The (211) surface plane of RuBe₄ in No. 87 was studied in r²SCAN, where its surface energy per unit area equals 2.18 J/m2.
Within r2SCAN+rVV10, the (110) surface plane of Ca₃SnTe₄ in No. 123 is found to have a surface energy per unit area of 0.42 J/m2.